DFT results

Crystal & Space group & System & Functional & Bulk modulus K [GPa] \\
\hline
Na2Mg2SbP & P4mm & 1 + 1 superlattice & GGA-PBEsol & 34 \\
Zn8Se5Te3 & P3m1, no. 156 & - & Stillinger-Weber (force field) & 76 \\
ScGaAl2N4 & P2/m, no. 10 & - & GGA-PBEsol & 237 \\
Mg3Hf4Zr2N3 & P-1 & - & GGA-PBEsol & 108 \\
Ir2RhCu & P4mm, no. 99 & - & PET-OMat-S (machine-learned potential) & 243 \\
Mn4Pt4BiSb3 & P-43m, no. 215 & - & r²SCAN & 113 \\
SrAlInSnO6 & R3 & - & GGA-PBEsol & 102 \\
Hf2ZrNb6Mo3 & Cmmm, no. 65 & - & MACE-MPA-0 (machine-learned potential) & 169 \\
TiMoSi2 & Pmn21, no. 31 & - & GGA-PBEsol & 185 \\
Ti6Rh2Mn3Co & I4mm, no. 107 & - & MACE-MPA-0 (machine-learned potential) & 174 \\
Pb3Si4Ge7 & R3m & - & GGA-PBEsol & 56 \\
Li2ZnI4 & Cmmm, no. 65 & - & GGA-PBEsol & 19 \\